triclinic V2CrS6 (P-1), indium atom occupying a chromium lattice site, sublattice concentration 1/4; rVV10 (remark: doubtful); density of states within about 0.4 eV of the Fermi energy: 0.478 states/eV per atom; spin polarization around the Fermi energy: 7.55 %; net μ_spin per cell: 2.827 μ_B; largest atomic spin magnetic moment: 2.255 μ_B